Calculations on Y3ZnN (P4/mmm) with DFT (PBEsol) yield an atomic volume of 20.2 Å^3/atom.